We ran HSEsol on VMoP2I2 (space group P-6m2, no. 187) (at 0.5 GPa) (remark: doubtful) and found that its magnetization M is 0.52 μ_B/atom.

When TlInNP (space group R3m) is calculated with PBEsol, the lattice parameter a is 3.843 angstrom, the lattice parameter c is 19.58 angstrom, the mass per unit volume is 7.244 g/cm³, the mean nearest-neighbour distance is 2.324 angstrom, the smallest first-neighbour distance of phosphorus is 2.509 angstrom and the longest center-to-vertex distance in the P coordination polyhedron is 2.561 angstrom.

When Al5GaP3As3 (space group P3m1, no. 156) is calculated with LDA, the calculated minimum vertical band gap is 1.645 eV.

When ZnMg5O6 (space group R3, no. 146) is calculated with PBE, the volume is 12.2 Å^3/atom.